| compound | space group | case | observed | method | calculated VBM–CBM gap [eV] |
|---|---|---|---|---|---|
| rutile MgF2 | #136 | under biaxial strain of +2% in the (001) plane, other dimensions fixed | unstrained MgF2 (P42/mnm): band gap 12.2 eV | GW (G₀W₀@PBE) | 10.9 |
| trigonal WTiS3Se | #156 | under an applied pressure of 3 GPa | - | PBEsol | 0.0 |